Calculated properties

HfTiGe (No. 129); HSE06; density of states within about 0.4 eV of the Fermi energy: 0.582 states/eV per atom
Ta10Ge5Si (No. 22), tungsten substitutional on tantalum (4-fold site), 1-in-20 replacement; SCAN+rVV10; density of states within about 0.4 eV of the Fermi energy: 0.404 states/eV per atom
Hf2InTe4 (No. 10), neutral vacant tellurium site (5-fold site), calculated in a cell of 28 atoms; BEEF-vdW; density of states within about 0.4 eV of the Fermi energy: 0.450 states/eV per atom
AlZrTe (No. 129); BLYP; density of states within about 0.4 eV of the Fermi energy: 0.741 states/eV per atom
Fr8Pd4Sb3As (No. 44); PBEsol; density of states within about 0.4 eV of the Fermi energy: 0.646 states/eV per atom; energy relative to the composition-weighted average of Fr2PdAs and Fr2PdSb in their Amm2 forms: 6.239 meV per atom
Co2Al5 (No. 194), gallium substitutional on aluminum (next to 10 Al and 3 Co), 1-in-20 replacement; vdW-DF-cx; density of states within about 0.4 eV of the Fermi energy: 0.282 states/eV per atom
Y3FeAl3Sn2 (P-62m), neutral Al vacancy, 27-atom cell; PBEsol; density of states within about 0.4 eV of the Fermi energy: 0.584 states/eV per atom
MnNi6Ga (P4/mmm), Cu substituting for Ni (next to 4 Mn and 8 Ni), 1 in 24; r2SCAN; density of states within about 0.4 eV of the Fermi energy: 0.626 states/eV per atom; spin polarization near E_F: -33.52 %; total spin moment per cell: 25.48 μ_B; maximum spin magnetic moment on a single atom: 3.634 μ_B
CrFe4Rh (No. 216); PBEsol (remark: doubtful); density of states within about 0.4 eV of the Fermi energy: 0.968 states/eV per atom; spin polarization near E_F: 10.67 %; maximum spin magnetic moment on a single atom: 2.178 μ_B
AlB2-type MgB2 (No. 191); rev-vdW-DF2; density of states within about 0.4 eV of the Fermi energy: 0.213 states/eV per atom
MgIn4GaO8 (No. 160); PBEsol; density of states within about 0.4 eV of the Fermi energy: 0.087 states/eV per atom; energy relative to the composition-weighted average of MgGa5O8 and MgIn5O8 in their F-43m forms: 13.30 meV per atom
SrZn5 (P6/mmm), In substituting for Zn (6-fold site), 1 in 30; HISS; density of states within about 0.4 eV of the Fermi energy: 0.307 states/eV per atom